First-principles data

| formula | space group | case | functional | remark | result |
|---|---|---|---|---|---|
| Pd2CuSn4 | R-3m, no. 166 | at 3 GPa | DFT-r2SCAN | - | density of states within about 0.2 eV of the Fermi energy 0.336 states/eV per atom |
| Pt2CoIn | P4/mmm, no. 123 | - | PET-OMat-S (machine-learned potential) | - | incompressibility 162 GPa |
| KSnAs | P3m1, no. 156 | - | DFT-r2SCAN | - | average electron effective mass 0.11 m₀ |
| Li3WO3F3 | R3, no. 146 | - | DFT-HSE06 | - | mean atomic volume 10.4 Å³ per atom |
| Cu4Sn2Se3STe2 | P1, no. 1 | - | DFT-PBEsol | without LO-TO splitting | maximum zone-center phonon frequency (no LO-TO splitting) 301 cm^-1 |
| CdSnS2 | P63mc | - | DFT-HSE06 | - | calculated bandgap energy 1.45 eV |
| ScSbO3 | C2/m, no. 12 | - | DD-r2SCANH | - | calculated bandgap energy 3.85 eV |
| ordered Cd0.2Mg0.8O | I-4m2, no. 119 | under +4.5% shear between [001] and [100] | DFT-PBEsol | - | ε(0) 7.1 |